{"formula": "Bi₂Zr₃Te", "sg": "Cmcm, orthorhombic", "xc": "r2SCAN", "DOS(EF) [per eV per atom]": 0.16}
{"formula": "Ca2HfZrAs4", "sg": "P2/m", "xc": "HSE06", "calculated band-gap energy [eV]": 0.0}